Simulation summary

Formula & System & Functional & Remark & Gas-phase electronic part of the Gibbs energy barrier at 25 °C [kJ/mol] & Continuum solvation part of the Gibbs energy barrier at 25 °C [kJ/mol] & Zero-point part of the Gibbs energy barrier at 25 °C [kJ/mol] & Thermal enthalpy part of the Gibbs energy barrier at 25 °C [kJ/mol] & Entropic (-TΔS) part of the Gibbs energy barrier at 25 °C [kJ/mol] \\
\hline
the aqueous cleavage of the Si-O bond of SiH3-OH by water & 3 further explicit waters, in pure water, associative path & ωB97M-V/SMD//B3LYP-D4 & this method missed its lab check & 75.6 & -26.9 & 5.6 & -3.9 & 44.2 \\
acidic Sc–N hydrolysis (cluster: Sc(OH)F(H2O)-NHSc(OH)2(H2O), model for: ScN, etchant: aq. H3O⁺) & 3 further explicit waters, etchant at 1 mol/L, hydrolysis & ωB97M-V/SMD//B3LYP-D4 & this method missed its lab check; the metal has fewer neighbors than in many solids, so may react far more easily than its film; the metal may hold too few waters; ωB97M-V's barriers on metals are below measured ones; forms with a further bridge, which can be much lower, were left out & 60.3 & -3.4 & -1.9 & -3.1 & 5.7 \\
the aqueous cleavage of the Hf-O bond of Hf(OH)3-OY(OH)2(H2O) (a cluster model of doped or mixed HfO2) by HF & 3 further explicit waters, etchant at 1 mol/L, a path on which the metal first binds the new group & ωB97M-V/SMD//B3LYP-D4 & this method missed its lab check; a structure keeps a stray imaginary mode; the metal has fewer neighbors than in many solids, so may react far more easily than its film; the metal may hold too few waters; ωB97M-V's barriers on metals are below measured ones; forms with a further bridge, which can be much lower, were left out & 43.3 & 30.6 & -14.6 & 0.9 & -3.1 \\
HF-containing peracetic acid (aq) oxidation of the Ge-Si bond of GeH3-SiH3 (SiGe cluster model) & 3 further explicit waters, etchant at 1 mol/L, its parts already together, one-step oxidation & ωB97M-V/SMD//B3LYP-D4 & this method missed its lab check; ωB97M-V's barriers for Ge and SiGe are far above those from measured etch rates & 114.4 & -41.9 & -1.2 & 0.7 & 48.3 \\